Computed values

| Compound | Symmetry | Case | Method | Remark | Segregation energy (on the site nearest the fault plane, negative if bound) [eV] |
|---|---|---|---|---|---|
| SiC (silicon carbide) | F-43m, no. 216 | substitutional Ge on the C site at the (111) intrinsic stacking fault, net charge 0 e | HSE06 on r2SCAN geometries (VASP) | not checked against measurements | -0.025 |